TiNbCN [P4/mmm], neutral Ti vacancy, 32-atom cell | PBEsol | density of states within about 0.4 eV of the Fermi level 0.374 states/eV per atom